r2SCAN+rVV10 gives TlZrTe3 (Pmmn, #59) a net magnetization of 0.0 μB per atom.